According to ωB97M-V/SMD//B3LYP-D4 with no outer waters, the aqueous conversion of [Sb(OH)4]⁻ (seesaw, singlet) to [SbO(OH)2]⁻ (trigonal pyramidal, singlet) (balanced by liquid water) (remark: not checked against measurements) has a standard-state Gibbs free energy change (25 °C) of 14.5 kJ/mol.

At the optB88-vdW//rev-vdW-DF2 level, adsorbed SiF$_{3}$I on Si-terminated tetragonal WSi$_{2}$(112) (remark: the same calculation in rev-vdW-DF2 missed its lab check on binding energies) shows a free energy of adsorption with harmonic vibrational contributions at 200 °C and 10 Pa of 0.76 eV, a free energy of adsorption with harmonic vibrational contributions at 300 °C and 10 Pa of 1.00 eV and a free energy of adsorption with harmonic vibrational contributions at 400 °C and 10 Pa of 1.24 eV.